Calculated properties

ωB97X-D3(BJ) predicts that the reactant complex for MoOF$_4$ + cyclo[OSiH$_2$OSiH$_2$] → MoO(OSiH$_2$OSiH$_2$F)F$_3$ in the gas phase (singlet; second reactant: a molecular model of a siloxane ring of two Si; surface modeled: silica) has a Mo-F distance (bond that the reaction breaks) of 1.87 Å, a Mo-F Mayer bond order (bond that the reaction breaks) of 0.84, a Si-O distance (bond that the reaction breaks) of 1.70 Å, a Si-O Mayer bond order (bond that the reaction breaks) of 0.86, a Mo-O distance (bond that the reaction forms) of 2.30 Å and a Mo-O Mayer bond order (bond that the reaction forms) of 0.23. ωB97X-D3(BJ) gives the complex of MoO$_2$F with SiH$_3$F produced in the gas-phase abstraction reaction between MoO$_2$F$_2$ and SiH$_3$ (spin doublet) a Mo-F distance (bond that the reaction breaks) of 2.21 Å, a Mo-F Mayer bond order (bond that the reaction breaks) of 0.20, a Si-F distance (bond that the reaction forms) of 1.68 Å and a Si-F Mayer bond order (bond that the reaction forms) of 0.76. ωB97X-D3(BJ) predicts that the product-side complex on the gas-phase abstraction pathway from MoOF$_4$ + H to MoOF$_3$ + HF (spin doublet) has a Mo-F distance (bond that the reaction breaks) of 2.30 Å, a Mo-F Mayer bond order (bond that the reaction breaks) of 0.23, a H-F distance (bond that the reaction forms) of 0.94 Å and a H-F Mayer bond order (bond that the reaction forms) of 0.89. ωB97X-D3(BJ) gives the gas-phase reaction MoOF4 + cyclo[OSiH2OSiH2OSiH2OSiH2] → MoO(OSiH2OSiH2OSiH2OSiH2F)F3 (second reactant: a molecular model of a siloxane ring of four Si; surface modeled: silica) (remark: the new group bends back onto the metal, which a surface may not allow) a Mo-F distance (broken bond, in the product) of 4.87 Å, a Mo-F Mayer bond order (broken bond, in the product) of 0.00, a Mo-O distance (new bond in the product) of 1.84 Å, a Mo-O Mayer bond order (new bond in the product) of 1.01, a Si-F distance (new bond in the product) of 1.60 Å and a Si-F Mayer bond order (new bond in the product) of 1.09. ωB97X-D3(BJ) predicts that the MoF$_6$ + SiH$_2$Cl$_2$ → MoClF$_5$ + SiH$_2$ClF ligand-exchange transition state in the gas phase (singlet pathway) has a Mo-F distance (breaking bond) of 2.16 Å, a Mo-F Mayer bond order (breaking bond) of 0.36, a Si-Cl distance (breaking bond) of 2.36 Å, a Si-Cl Mayer bond order (breaking bond) of 0.57, a Mo-Cl distance (forming bond) of 2.48 Å and a Mo-Cl Mayer bond order (forming bond) of 0.79. ωB97X-D3(BJ) gives the gas-phase ligand exchange MoO2F2 + Zn(C2H5)2 → MoO2(C2H5)F + Zn(C2H5)F a Mo-F distance (reacting bond in the first reactant) of 1.84 Å, a Mo-F Mayer bond order (reacting bond in the first reactant) of 0.82, a Hirshfeld charge on the Mo in the first reactant of 1.10 e, a Zn-C distance (reacting bond in the second reactant) of 1.96 Å, a Zn-C Mayer bond order (reacting bond in the second reactant) of 0.97 and a Hirshfeld charge on the Zn in the second reactant of 0.48 e. ωB97X-D3(BJ) predicts that gaseous MoFCl4⁻ (triplet, anion of: tetrachlorofluoromolybdenum) has a Mo-F distance of 1.851 Å, a shortest Mo-Cl distance (center to ligand) of 2.268 Å, a longest Mo-Cl distance (center to ligand) of 2.385 Å, a smallest Cl-Mo-Cl angle of 91 degrees, a largest Cl-Mo-Cl angle of 177 degrees and a smallest Cl-Mo-F angle of 88 degrees. ωB97X-D3(BJ) predicts that the MoF$_6$ + SiH$_2$Cl$_2$ → MoHF$_5$ + SiHCl$_2$F ligand-exchange transition state in the gas phase (singlet pathway) has a Mo-F distance (breaking bond) of 2.00 Å, a Mo-F Mayer bond order (breaking bond) of 0.56, a Si-H distance (breaking bond) of 1.56 Å, a Si-H Mayer bond order (breaking bond) of 0.52, a Mo-H distance (forming bond) of 1.88 Å and a Mo-H Mayer bond order (forming bond) of 0.43. ωB97X-D3(BJ) predicts that the transition state of the gas-phase reaction MoOF4 + Si(OH)(NH2)3 → MoO(OSi(NH2)3)F3 + HF (singlet path; second reactant: a molecular model of a silanol on nitride; surface modeled: silicon nitride) has a Mo-F distance (breaking bond) of 2.18 Å, a Mo-F Mayer bond order (breaking bond) of 0.44, a H-O distance (breaking bond) of 1.17 Å, a H-O Mayer bond order (breaking bond) of 0.48, a Mo-O distance (forming bond) of 2.00 Å and a Mo-O Mayer bond order (forming bond) of 0.69. ωB97X-D3(BJ) gives the reactant complex of the gas-phase protolysis MoOF4 + HN(CH3)2 → MoO(N(CH3)2)F3 + HF (in the singlet electronic state) a Mo-F distance (bond that the reaction breaks) of 1.86 Å, a Mo-F Mayer bond order (bond that the reaction breaks) of 0.88, a H-N distance (bond that the reaction breaks) of 1.02 Å, a H-N Mayer bond order (bond that the reaction breaks) of 0.95, a Mo-N distance (bond that the reaction forms) of 2.42 Å and a Mo-N Mayer bond order (bond that the reaction forms) of 0.36. PBE0-D3(BJ) gives gaseous MoF2 a Mo-F distance (centre to ligand) of 1.871 Å, an intrinsic atomic orbital charge on the central Mo of 1.07 e and a Bader charge on the central Mo of 1.36 e. ωB97X-D3(BJ) predicts that the MoF$_6$ + BCl$_3$ → MoClF$_5$ + BCl$_2$F ligand-exchange transition state in the gas phase (spin multiplicity 1, reaction step 2/2) has a Mo-F distance (bond that the reaction breaks) of 2.33 Å, a Mo-F Mayer bond order (bond that the reaction breaks) of 0.27, a B-Cl distance (bond that the reaction breaks) of 2.15 Å, a B-Cl Mayer bond order (bond that the reaction breaks) of 0.54, a Mo-Cl distance (bond that the reaction forms) of 2.45 Å and a Mo-Cl Mayer bond order (bond that the reaction forms) of 0.85. ωB97X-D3(BJ) gives the gas-phase reaction MoOF4 + Si(OSiH3)3 → MoOF3 + SiF(OSiH3)3 (second reactant: a molecular model of an E′ centre, which is a threefold Si with an unpaired electron; surface modeled: silica) a Mo-F distance (reacting bond in the first reactant) of 1.84 Å, a Mo-F Mayer bond order (reacting bond in the first reactant) of 0.90 and a Hirshfeld charge on the Mo in the first reactant of 1.13 e. ωB97X-D3(BJ) predicts that the abstraction MoF$_5$(g) + H(g) → MoF$_4$(g) + HF(g) has a Mo-F distance (reacting bond in the first reactant) of 1.81 Å, a Mo-F Mayer bond order (reacting bond in the first reactant) of 0.96 and a Hirshfeld charge on the Mo in the first reactant of 1.08 e. ωB97X-D3(BJ) gives the complex of MoF$_5$ with SiH$_3$F produced in the gas-phase abstraction reaction between MoF$_6$ and SiH$_3$ (spin doublet) a Mo-F distance (bond that the reaction breaks) of 2.28 Å, a Mo-F Mayer bond order (bond that the reaction breaks) of 0.20, a Si-F distance (bond that the reaction forms) of 1.66 Å and a Si-F Mayer bond order (bond that the reaction forms) of 0.81. ωB97X-D3(BJ) predicts that the pre-reaction complex of the gas-phase ligand exchange MoF$_6$ + Al(C$_2$H$_5$)$_3$ → Mo(C$_2$H$_5$)F$_5$ + Al(C$_2$H$_5$)$_2$F (in the singlet electronic state) has a Mo-F distance (bond that the reaction breaks) of 1.86 Å, a Mo-F Mayer bond order (bond that the reaction breaks) of 0.75, a Al-C distance (bond that the reaction breaks) of 1.97 Å, a Al-C Mayer bond order (bond that the reaction breaks) of 1.03, a Mo-C distance (bond that the reaction forms) of 4.28 Å and a Mo-C Mayer bond order (bond that the reaction forms) of 0.00.